Calculated properties

At the the Wannier-Mott model (on r2SCAN's masses and permittivity) level, CuScS2 in P3m1 shows a Wannier-Mott exciton binding energy of 0.066 eV and an effective Bohr radius of the Mott-Wannier exciton of 11.6 Å.
According to the Wannier-Mott model (on r2SCAN's masses and permittivity), Cs$_{2}$CuCl$_{7}$ in I4/mmm has a Wannier-Mott exciton binding energy of 0.197 eV and an effective Bohr radius of the Mott-Wannier exciton of 7.1 Å.
At the the Wannier-Mott model (on r2SCAN's masses and permittivity) level, CdClF in R-3m shows a Wannier-Mott exciton binding energy of 0.492 eV and an effective Bohr radius of the Mott-Wannier exciton of 4.8 Å.